First-principles data

ordered Ca3Mg1.5Zn0.5 (space group P2_1/m) was studied in r²SCAN, where its product of resistivity and electron mean free path along the least favourable axis equals 27.3 ×10⁻¹⁶ Ω m².
Ag1 Zn3 (space group Pmm2) was studied in r²SCAN, where its product of resistivity and electron mean free path along the least favourable axis equals 9.68 ×10⁻¹⁶ Ω m².
Within r²SCAN, Ba1 Cu4 Zn9 (space group I4/mcm) is found to have a product of resistivity and electron mean free path along the least favourable axis of 16.1 ×10⁻¹⁶ Ω m².
Sr5Ge5Si2 (space group C2/m) was studied in r²SCAN, where its product of resistivity and electron mean free path along the least favourable axis equals 119 ×10⁻¹⁶ Ω m².
Ir1 La7 Rh4 (space group Cm) was studied in r²SCAN, where its product of resistivity and electron mean free path along the least favourable axis equals 31.2 ×10⁻¹⁶ Ω m².
Fe1 Nb1 Pt1 Ru1 (space group Pmmm) was studied in r²SCAN, where its product of resistivity and electron mean free path along the least favourable axis equals 12.5 ×10⁻¹⁶ Ω m² and its current spin polarization equals -46 %.
Within r²SCAN, Ag8 Al4 Y1 (space group I4/mmm) is found to have a product of resistivity and electron mean free path along the least favourable axis of 17.0 ×10⁻¹⁶ Ω m².
Hf6 Ti2 Zr1 (space group P6/mmm) was studied in r²SCAN, where its product of resistivity and electron mean free path along the least favourable axis equals 25.6 ×10⁻¹⁶ Ω m².
Sn1 Sr1 (space group Cmcm) was studied in r²SCAN, where its product of resistivity and electron mean free path along the least favourable axis equals 68.0 ×10⁻¹⁶ Ω m².
Ga1 Ir2 Ni8 (space group C2/m) was studied in r²SCAN, where its product of resistivity and electron mean free path along the least favourable axis equals 15.5 ×10⁻¹⁶ Ω m² and its current spin polarization equals 37 %.
Mg1 Pt1 Y1 (space group Pnma) was studied in r²SCAN, where its product of resistivity and electron mean free path along the least favourable axis equals 33.6 ×10⁻¹⁶ Ω m².
Within r2SCAN+rVV10, In1 Mg2 Sb2 (space group P-3m1) is found to have a product of resistivity and electron mean free path along the least favourable axis of 29.5 ×10⁻¹⁶ Ω m².